Simulation summary

When L12 PtAu3 (Pm-3m) is calculated with DFT (PBE), the D_calc is 18.84 g/cc, the average nearest-neighbor distance is 2.904 angstrom, the lattice parameter a is 4.107 angstrom, the mean bond length at the Au site for 12-fold coordination is 2.904 angstrom and the mean bond length at the Pt site for 12-fold coordination is 2.904 angstrom.
We ran DFT (PBEsol) on MgZnAl₄O₈ (F-43m) and found that its D_calc is 4.067 g/cc, its average nearest-neighbor distance is 1.923 angstrom, its lattice parameter a is 8.102 angstrom, its mean bond length at the Zn site for 4-fold coordination is 1.951 angstrom and its mean bond length at the Mg site for 4-fold coordination is 1.944 angstrom.
When Cd₂MgZn₃O₆ (Cm) is calculated with DFT (PBE), the D_calc is 5.442 g/cc, the average nearest-neighbor distance is 2.030 angstrom, the lattice parameter a is 12.50 angstrom, the b lattice parameter is 3.391 angstrom, the cell parameter along the c axis is 8.031 angstrom and the lattice angle β of the conventional cell is 104.0 degrees.
When Ga₆TeS₂Se₃ (P321) is calculated with PBE+D3(BJ), the D_calc is 4.761 g/cc, the average nearest-neighbor distance is 2.441 angstrom, the lattice parameter a is 6.524 angstrom, the cell parameter along the c axis is 16.03 angstrom, the mean bond length at the Te site for 3-fold coordination is 2.655 angstrom and the mean bond length at the S site for 3-fold coordination is 2.373 angstrom.